formula  symmetry  case  functional  remark  result
RbNaSr2Ir6Si6  P4mm  -  r²SCAN+rVV10  -  formation energy from the elements -0.76 eV per atom
triclinic PdSb32O47  P1  -  r²SCANh  -  V/N 17.3 Å^3/atom
monoclinic Sc4SiTe3  P2/c  (011) surface plane  DFT-r2SCAN  -  E_vac − E_F 3.39 eV
NbGa2Al  I-4m2  -  r²SCAN+rVV10  -  magnetic moment per atom 0.00 μB per atom
triclinic Ga16Sn7RuO40  P1  -  r²SCANh  -  calculated band-gap energy 1.96 eV
trigonal Ta3Pt3WSe6S8  P312  -  DFT-r2SCAN  -  calculated band-gap energy 0.00 eV
monoclinic LuWO4  P2/c  -  r²SCAN+U  -  shear modulus G 75 GPa; Young modulus 198 GPa
K2MoO4  C2/m  (20-1) surface  r²SCAN+rVV10  -  surface energy σ 0.34 J m⁻²
monoclinic LiCa2Mg12Ni4AlO20  C2/m  -  r²SCAN+U+rVV10, without spin-orbit coupling, averaged at 300 K, over all directions  -  avg. m_h* 2.60 mₑ
cubic K3BiO3  I-43m  (210) surface plane  DFT-r2SCAN  -  surface energy σ 0.29 J m⁻²
BaW2O7  P-3  -  r²SCAN+rVV10  -  formation energy from the elements -2.62 eV per atom
orthorhombic Li3Ag2AuGa4Al2O12  Cmcm  (001) surface plane  DFT-r2SCAN  may be polar  surface energy σ 2.27 J m⁻²